## Hf6C2O [P-31m, #162]
r2SCAN results
density: 12.95 g/cm³
mean distance to the nearest neighbour: 2.266 Å
lattice constant a: 5.633 Å
lattice constant c: 5.183 Å
mean distance from C to its 6 nearest neighbours: 2.261 Å

## Nb5Pb [Cmmm, #65]
PBEsol results
density: 10.12 g/cm³
mean distance to the nearest neighbour: 2.815 Å
lattice constant a: 4.640 Å
lattice constant b: 13.75 Å
lattice constant c: 3.456 Å
mean distance from the Nb site to its first shell of neighbours: 2.986 Å

## KLaZr2O6 [P4/mmm, #123]
HSE06 results
density: 5.410 g/cm³
mean distance to the nearest neighbour: 2.221 Å
lattice constant a: 4.107 Å
lattice constant c: 8.306 Å
mean distance from the Zr site to its 6 nearest neighbours: 2.076 Å

## Zn4SnS5 [I4/mmm, #139]
r2SCAN results
density: 5.021 g/cm³
mean distance to the nearest neighbour: 2.481 Å
lattice constant a: 3.725 Å
lattice constant c: 25.77 Å
mean distance from the Zn site to its 6 nearest neighbours: 2.602 Å

## LaAu2Pb2 [I4/mmm, #139]
r2SCAN results
density: 11.70 g/cm³
mean distance to the nearest neighbour: 2.985 Å
lattice constant a: 4.879 Å
lattice constant c: 11.30 Å
mean distance from the Pb site to its 5 nearest neighbours: 2.820 Å

## Zr2TaSi6 [C222, #21]
r2SCAN results
density: 6.219 g/cm³
mean distance to the nearest neighbour: 2.629 Å
lattice constant a: 4.896 Å
lattice constant b: 8.557 Å
lattice constant c: 6.781 Å
mean distance from the Ta site to its 10 nearest neighbours: 2.766 Å

## YHfNbO6 [P-31c, #163]
r2SCAN results
density: 6.404 g/cm³
mean distance to the nearest neighbour: 2.037 Å
lattice constant a: 5.339 Å
lattice constant c: 9.584 Å
mean distance from the Y site to its 6 nearest neighbours: 2.308 Å

## LuAl2N3 [Imm2, #44]
r2SCAN results
density: 6.134 g/cm³
mean distance to the nearest neighbour: 1.937 Å
lattice constant a: 3.243 Å
lattice constant b: 9.918 Å
lattice constant c: 4.560 Å
mean distance from the Lu site to its 4 nearest neighbours: 2.186 Å

## Mg2ZnCu3 [R-3m, #166]
r2SCAN results
density: 5.846 g/cm³
mean distance to the nearest neighbour: 2.610 Å
lattice constant a: 4.996 Å
lattice constant c: 12.01 Å
mean distance from the Zn site to its 12 nearest neighbours: 2.698 Å

## HgPbZn3S3Te2 [Cm]
HSE06 results
density: 5.913 g/cm³
mean distance to the nearest neighbour: 2.492 Å
lattice constant a: 13.47 Å
lattice constant b: 4.218 Å
lattice constant c: 10.68 Å
β of the conventional cell: 117.8 °

## SrCd5 [P6/mmm, #191]
PBEsol results
density: 7.330 g/cm³
mean distance to the nearest neighbour: 3.001 Å
lattice constant a: 4.903 Å
lattice constant c: 7.069 Å
mean distance from the Cd site to its first shell of neighbours: 3.247 Å

## YAgS2 [C2, #5]
r2SCAN results
density: 4.874 g/cm³
mean distance to the nearest neighbour: 2.650 Å
lattice constant a: 6.835 Å
lattice constant b: 4.068 Å
lattice constant c: 6.509 Å
β of the conventional cell: 100.7 °

## SnCSi [Imm2, #44]
r2SCAN results
density: 5.130 g/cm³
mean distance to the nearest neighbour: 2.149 Å
lattice constant a: 3.516 Å
lattice constant b: 3.694 Å
lattice constant c: 15.83 Å
mean distance from the C site to its 4 nearest neighbours: 2.159 Å

## Sn4SSe2Te [Cmmm, #65]
PBEsol results
density: 6.156 g/cm³
mean distance to the nearest neighbour: 2.936 Å
lattice constant a: 8.438 Å
lattice constant b: 11.97 Å
lattice constant c: 4.234 Å
mean distance from the Sn site to its 6 nearest neighbours: 2.992 Å

## Ta2PtCu3 [R-3m, #166]
r2SCAN results
density: 14.63 g/cm³
mean distance to the nearest neighbour: 2.589 Å
lattice constant a: 4.880 Å
lattice constant c: 12.34 Å
mean distance from the Cu site to its 6 nearest neighbours: 2.458 Å

## SrMg6Al2 [P4/mmm, #123]
r2SCAN results
density: 2.177 g/cm³
mean distance to the nearest neighbour: 2.937 Å
lattice constant a: 4.617 Å
lattice constant c: 10.28 Å
mean distance from the Sr site to its 16 nearest neighbours: 3.631 Å